Within r2SCAN+rVV10, a surface Hf atom (bonded to 6 O, and to O of the adsorbate; 1.3 Å below the adsorbate-free surface's top heavy atom) beside intact adsorbed AlMe2(OiPr) on bare monoclinic-phase HfO₂ (1̄11) substrate (coverage 0.76 per nm²) is found to have a shortest bond length Hf-O of 2.09 Å, a longest bond length Hf-O of 2.24 Å and a bond length Hf-O (to the adsorbate) of 2.18 Å.